Calculated properties

According to PBE0-D3(BJ)//ωB97X-D3(BJ), the prereaction complex for gas-phase formation of Hf(CH3O)2Cl2 and HCl from Hf(CH3O)Cl3 and CH3OH by protonolysis (spin singlet) (remark: not checked against measurements) has an enthalpy at 298 K with respect to the infinitely separated reactants of -75.7 kJ mol⁻¹.